First-principles data

* FeGa₃ (iron trigallide) in P4₂/mnm, iron-site manganese, substitution level 1/8: AM05 theoretical HOMO-LUMO energy gap ΔEHL 0.000 eV
* ordered InP₀.₇₅As₀.₂₅ in Pm, indium-site iron (site 1 of 8), substitution level 1/16: HSE06 hybrid DFT theoretical HOMO-LUMO energy gap ΔEHL 0.730 eV, net spin magnetisation per cell 5 Bohr magnetons, maximum local spin moment 3.812 Bohr magnetons
* Nb₂TaP₃ in Cm, neutral interstitial phosphorus, calculated in a cell of 48 atoms: DFT (PBEsol) (remark: doubtful: it relaxed to a cell whose proportions differ from the given one's by over 8%) theoretical HOMO-LUMO energy gap ΔEHL 0.000 eV
* cinnabar (mercury sulfide), mercury-site hafnium, substitution level 1/12: vdW-DF3-opt2 theoretical HOMO-LUMO energy gap ΔEHL 0.000 eV
* SnCd₂S₂Se in P3m1, neutral tin vacancy, calculated in a cell of 24 atoms: DFT (PBEsol) theoretical HOMO-LUMO energy gap ΔEHL 0.000 eV
* ordered Si₀.₅Ge₀.₃₇₅Sn₀.₁₂₅ in Pmm2, silicon-site phosphorus (next to 4 Ge), +4.5% (010) biaxial strain ({110} of the parent cubic lattice), 12.5% P-doped: DFT-LDA theoretical HOMO-LUMO energy gap ΔEHL 0.000 eV
* ordered GaP₀.₈₇₅As₀.₁₂₅ in P3m1, neutral phosphorus vacancy (site 6 of 7), calculated in a cell of 48 atoms: DFT (PBEsol) theoretical HOMO-LUMO energy gap ΔEHL 0.000 eV
* Ti3Al in P63/mmc, Re substituting for Ti, 1 in 18: BEEF-vdW theoretical HOMO-LUMO energy gap ΔEHL 0.000 eV
* FeSO₄ (ferrous sulfate) in Pmn2₁: DFT (PBEsol) (remark: not the ground state) theoretical HOMO-LUMO energy gap ΔEHL 0.102 eV
* MnCdBr₄ in R3̄m, manganese-site iron, substitution level 1/4: HSE06 hybrid DFT theoretical HOMO-LUMO energy gap ΔEHL 2.168 eV, net spin magnetisation per cell 19 Bohr magnetons, maximum local spin moment 4.573 Bohr magnetons
* ordered Ga₀.₂₅Al₀.₇₅N in R3m, nitrogen-site arsenic (site 6 of 8), 12.5% As substitution: r2SCAN meta-GGA theoretical HOMO-LUMO energy gap ΔEHL 0.000 eV
* Al2WO6 in P-31m, neutral Al vacancy, 27-atom cell: r²SCAN50 theoretical HOMO-LUMO energy gap ΔEHL 3.918 eV, net spin magnetisation per cell 3 Bohr magnetons, maximum local spin moment 0.560 Bohr magnetons